PBEsol on HSE06 geometries gives a vacancy of In in bixbyite In2O3 (Ia-3) (charge -2, spin 1/2, on the In site with 6 O at a mean 2.19 Å, about C1 symmetry, nucleus: In with 6 O at 2.15 to 2.20 Å, 2.2 Å from the atom with the most spin) (remark: this charge is never the stable one; the isotropic part lacks core polarization) an isotropic part of the ¹¹⁵In hyperfine interaction of -146 MHz and a ¹¹⁵In dipolar hyperfine coupling T (A∥ = A_iso + 2T) of -0.81 MHz.

HSE06 gives a Se(O) center in InGaZnO4 (P2/m, #10) (Ga and Zn ordered in rows, charge +1, spin 1/2, on the O site with 2 Ga and 2 Zn at a mean 2.03 Å, about Cs symmetry, nucleus: In with 6 O at 2.12 to 2.27 Å, 3.44 Å from the atom with the most spin) (remark: this charge is never the stable one; the isotropic part lacks core polarization) an isotropic part of the ¹¹⁵In hyperfine interaction of -31.1 MHz and a ¹¹⁵In dipolar hyperfine coupling T (A∥ = A_iso + 2T) of -0.62 MHz.